First-principles data

Within optB88-vdW//rev-vdW-DF2, the AlH(CH3)2Cl* + Ir(CO)3* → Al(CH3)2Cl* + IrH(CO)3* step on the (110) surface of IrAl with mixed Al/Ir termination (remark: this method puts whole depositions too far uphill; a bond is so stretched that an adsorbate may be little more than its pieces) is found to have a ΔE of reaction with adsorbates at infinite separation of 0.47 eV.

Within BEEF-vdW on rev-vdW-DF2 geometries, an ordered monolayer of the phosphonic acid C8H19O3P (R-PO(OH)2 → RPO3H* + ½ H2, R = octyl) on bare Ag(111) substrate (remark: not checked against measurements; a small difference, which magnifies errors) is found to have a reaction energy ΔEr per molecule inserted into the monolayer (from 3.47 to 3.97 molecules/nm², negative if downhill) of -1.4 eV and a reaction energy ΔEr per molecule inserted into the monolayer (from 3.97 to 4.63 molecules/nm², negative if downhill) of -0.1 eV.

Within RPBE//r²SCAN+rVV10, the reaction Zr(acac)2* + 2 F* → Zr vacancy + ZrF2(acac)2(g) at a top Zr atom (originally bonded to 6 F) on amorphous ZrF4 model (1.39 nm^2 surface supercell) (remark: not checked against measurements; a state may be metastable; crowded by its periodic images; one site of one small amorphous model) is found to have an energy required for desorption of the etch product of 0.28 eV.

Within optB88-vdW//r²SCAN+rVV10, bis(ethylbenzene)molybdenum adsorbed on a full inhibitor layer of acetic acid (bound by AcOH + OH* → C2H3O2* + H2O; 3.4 per nm²) on amorphous SiO2 with 4.1 OH/nm² (simulation cell cross-section 1.45 nm²) (remark: not checked against measurements; one patch of a glass that a learned potential made; the slab has a lower form) is found to have an adsorption energy of the intact molecule, negative when bound of -0.98 eV.

Within CCSD(T)//ωB97X-D3(BJ), Ge(NH2)(g) dissociating to Ge(g) and NH2(g) (remark: not checked against measurements; an atom's spin-orbit lowering may be too small) is found to have a BDE(0 K) of 3.61 eV.

Within a mean-field microkinetic model on r²SCAN+rVV10//rev-vdW-DF2 (worse than guessing on published processes), ABC-type thermal RhAl ALD on Al/Rh-terminated RhAl(110) (A = RhCl3, B = Al(N(CH3)2)3, C = H2) (doses: 10 Pa for 2 s then 100 Pa for 10 s then 100 Pa for 10 s, with 5 s purges) (remark: this model missed its lab check; growth from the precursor alone may be false; saturation is unsure, as dense layers rebuild the surface; self-limited growth, off the film's composition; the cycles swing, perhaps falsely, and their mean is taken) is found to have a net Al deposition per ALD cycle at 100 °C of 0.067 atoms/nm² and a net Rh deposition per ALD cycle at 100 °C of 0.54 atoms/nm².

Within r²SCAN, flat (010) face of PtSi in the MnP structure, with no adatoms or overlayer (primitive in-plane cell) is found to have a first-to-second-layer spacing relaxation, Δd12 (contraction negative) of -7.2 %.

Within harmonic transition-state theory on optB88-vdW//rev-vdW-DF2, the SiHI3* ⟶ SiHI2* + I* dissociation on the mixed Ru/Si-terminated (110) facet of RuSi (CsCl type) (remark: the same calculation in rev-vdW-DF2 missed its lab check on barriers; it probably has a faster way to split; DFT didn't follow the whole path) is found to have a base-10 logarithm of the forward reaction rate constant in s⁻¹ at 200 °C of 11.5, a base-10 logarithm of the forward reaction rate constant in s⁻¹ at 300 °C of 11.7, a base-10 logarithm of the forward reaction rate constant in s⁻¹ at 400 °C of 11.8, a base-10 logarithm of the per-site reverse rate constant in s⁻¹ at 300 °C and unit coverages of -4.5 and a reactive sticking coefficient at 300 °C (log10) of 0.0.

the gas-phase dissociative electron attachment e⁻ + FeCp(CO) → Fe(CO)⁻ + Cp was studied in B2GP-PLYP-D3(BJ)//ωB97X-D3(BJ) (remark: not checked against measurements; spin-contaminated), where its thermodynamic threshold (T = 0 K) equals 2.91 eV.

A surface Ru atom (bonded to 6 Al and 4 Ru, and to C of the adsorbate; 0.1 Å above the adsorbate-free surface's top heavy atom) beside reacted GaMe3 (split into CH3Ga (on Ru), CH3 (on Ru) and CH3 (on Al and Ru)) on clean (110) surface of RuAl (adsorbate coverage of 1.00 per nm²) was studied in RPBE ΔSCF on r²SCAN+rVV10 geometries (remark: its lab check passed, but had no case like this; its calibration, in a metal, may not carry over; other products may be lower), where its binding energy Eb of the ruthenium 3d5/2 level with respect to the Fermi energy after calibration to one experimental line equals 278.82 eV.

Within r²SCAN molecular dynamics, one impact of a neutral 15 eV Ar atom on F-terminated Si(100)-(2×1) (one F per dimer atom) (incident along the normal, on a line that passes 1.31 Å from Si 2.5 Å below the top and 0.63 Å from Si 3.9 Å below the top, slab at 0 K) (remark: one trajectory, not a mean) is found to have a kinetic energy of the retained atoms at the end of the 341 fs run of 4.19 eV, a ΔPE at the last time step (341 fs) of 5.15 eV and an accumulated damping loss E_damp to the surrounding solid at the last time step (t = 341 fs) of 2.86 eV.

Within PBE0-D3(BJ)/SMD//B3LYP-D4, the aqueous-phase reaction of H3PO4 with SiH(SiH3)(OH)-SiH3 (Si cluster model) that breaks the Si-Si bond (direct mechanism with no adduct intermediate, 3 additional explicit waters, etchant concentration 1 mol/L) (remark: this method missed its lab check) is found to have a G_rel of the reactant complex (RC) at 25 °C, with the infinitely separated reactants set to zero of 21.3 kJ/mol, a free energy of activation (ΔG‡) measured from the separate reactants for Si-Si bond rupture accompanied by Si-O bond formation and 2 hydrogen transfers at 25 °C of 106.0 kJ/mol and a G_rel of the product complex (25 °C, reference: infinitely separated reactants) of -55.2 kJ/mol.